Task: estimate the PBE result for the (010) surface plane of monoclinic Al6As3SbP2 (#8) (18.1 Å slab).
Answer: ionization energy 4.94 eV

Q: What does PBEsol give for the (010) surface plane of monoclinic GST225 (#8) (6.1 Å slab)?
A: The ionization energy is 4.50 eV.

Task: estimate the PBE result for the (11-20) surface plane of rhombohedral cadmium zinc sulfide Cd2Zn3S5 (#160) (7.9 Å slab).
Answer: ionization energy 6.11 eV

Q: What does LDA give for the (010) surface of monoclinic ZrO2 (P21/c) (5.2 Å film)?
A: The ionization energy is 4.04 eV.

Task: estimate the PBE+D3(BJ) result for a freestanding sheet of trigonal Sn2SeS3 (#164) (3 ML).
Answer: ionization energy 6.41 eV

Q: What does PBEsol give for the (100) surface plane of orthorhombic magnesium iron fluoride MgFeF4 (#65) (6.7 Å slab)?
A: The ionization energy is 5.54 eV.

Task: estimate the HSE06@PBE result for the (10-10) surface plane of 4H-carborundum (#186) (H-terminated 5.4 Å slab).
Answer: ionization energy 5.73 eV

Task: estimate the PBE+D3(BJ) result for a sheet of Bi3SbTe6 (Cm) (2 layers) (remark: doubtful).
Answer: ionization energy 4.87 eV

Task: estimate the PBE result for the (010) surface of SiGe (Pmm2) (13.9 Å film, hydrogen-capped).
Answer: ionization energy 4.50 eV

Q: What does rev-vdW-DF2 give for a sheet of GeSb2Te4 (R3m) (1 layer) (remark: doubtful)?
A: The ionization energy is 4.74 eV.

Task: estimate the PBEsol result for the (11-20) surface plane of trigonal Ga3P2As (#156) (3.9 Å slab).
Answer: ionization energy 5.45 eV

Q: What does HSEsol give for a freestanding sheet of 1T-Sc2CCl2 (1-layer slab)?
A: The ionization energy is 6.43 eV.